boron replacing silicon at site 1 (surrounded by 1 Ge and 3 Si) in atomic layer 2 of sample 13 of an amorphous Ti0.50(Si,Ge)0.50 contact on Si0.5Ge0.5; r2SCAN (our DFT code, on VASP's structure, k points: 4); segregation energy from the bulk: -0.21 eV; shift of the electron barrier: 0.180 eV
P-on-Si defect in atomic layer 3 (site 1, next to 4 Si atoms) of the Si/amorphous Ti0.33Si0.67 junction, sample 2; r2SCAN (VASP, relaxed, cells: 2); segregation energy from the bulk: -0.75 eV; shift of the electron barrier: -0.573 eV; volume added by the dopant: -0.702 Å³
As-on-Si defect in atomic layer 3 (site 1, next to 4 Si atoms) of the Si/amorphous Pt0.50Si0.50 junction, sample 3; HSE06 with spin–orbit coupling; segregation energy from the bulk: -1.14 eV; shift of the electron barrier: -0.701 eV
Sb-on-Si defect in atomic layer 5 (site 3, next to 4 Si atoms) of the Si/amorphous Ni0.50Si0.50 junction, sample 4; HSE06 (VASP, unrelaxed); segregation energy from the bulk: -0.67 eV; shift of the electron barrier: -1.556 eV
a-Ti0.50(Si,Ge)0.50/Si0.5Ge0.5 junction (sample 10) with one Ge atom of the amorphous film (site 11, next to 6 Ti and 2 Si) replaced by P; HSE06 with spin–orbit coupling; segregation energy from the bulk: -1.59 eV; shift of the electron barrier: -0.01 eV
Ga_i in the a-Ti0.50Si0.50 layer of a contact to Si (site 1, coordination 2 Ti + 6 Si, wide sample #3); HSE06 with spin–orbit coupling; segregation energy from the bulk: -0.4 eV; shift of the electron barrier: 0.021 eV
a-Ni0.50(Si,Ge)0.50/Si0.5Ge0.5 interface model 3 with P_Ge in plane 3 (site 2, first shell of 3 Ge and 1 Si); r2SCAN (VASP, unrelaxed, k points: 4); segregation energy from the bulk: -0.79 eV; shift of the electron barrier: -0.397 eV
a-Ti0.50(Si,Ge)0.50/Si0.5Ge0.5 interface model 22 with As_Ge in plane 4 (site 3, first shell of 2 Ge and 2 Si); HSE06 with spin–orbit coupling; segregation energy from the bulk: -0.43 eV; shift of the electron barrier: -0.647 eV
a-Ti0.50(Si,Ge)0.50/Si0.5Ge0.5 junction (sample 3) with one Ge atom of the amorphous film (site 13, next to 8 Ti and 1 Si) replaced by Al; HSE06 with spin–orbit coupling; segregation energy from the bulk: -0.17 eV; shift of the electron barrier: -0.02 eV
indium replacing silicon at site 1 (surrounded by 2 Ge and 2 Si) in atomic layer 3 of sample 9 of an amorphous Ti0.50(Si,Ge)0.50 contact on Si0.5Ge0.5; HSE06 with spin–orbit coupling; segregation energy from the bulk: -0.73 eV; shift of the electron barrier: 0.541 eV
P for Si in the film (site 3, with 3 Y and 3 Si as neighbours) at a contact of amorphous Y0.33Si0.67 on Si, sample 4; r2SCAN (VASP, relaxed); segregation energy from the bulk: -1.12 eV; shift of the electron barrier: 0.077 eV; volume added by the dopant: 2.53 Å³
B-on-Si substitution with 8 Ti and 1 Si neighbours in the film of the a-Ti0.50Si0.50-on-Si contact (site 12, sample 18); HSE06 with spin–orbit coupling; segregation energy from the bulk: 0.26 eV; shift of the electron barrier: 0.013 eV
Sn-on-Si defect in atomic layer 3 (site 3, next to 4 Si atoms) of the Si/amorphous Ni0.50Si0.50 junction, sample 4; r2SCAN (VASP, relaxed); segregation energy from the bulk: -0.12 eV; shift of the electron barrier: -0.018 eV; volume added by the dopant: 7.47 Å³
In for Si in plane 2 (site 1, with 4 Si as neighbours) at a contact of amorphous Ti0.33Si0.67 on Si, sample 2; r2SCAN (our DFT code, on VASP's structure, spin orbit: False); segregation energy from the bulk: -0.5 eV; shift of the electron barrier: 0.088 eV
As for Si in the film (site 11, with 4 Ti and 3 Si as neighbours) at a contact of amorphous Ti0.50Si0.50 on Si, wide sample 5; r2SCAN (our DFT code, on VASP's structure, k points: 3); segregation energy from the bulk: -0.38 eV; shift of the electron barrier: 0.006 eV
Ga for Si in plane 2 (site 4, with 2 Co and 3 Si as neighbours) at a contact of amorphous Co0.50Si0.50 on Si, sample 1; r2SCAN (VASP, relaxed); segregation energy from the bulk: -0.8 eV; shift of the electron barrier: -0.02 eV; volume added by the dopant: 3.08 Å³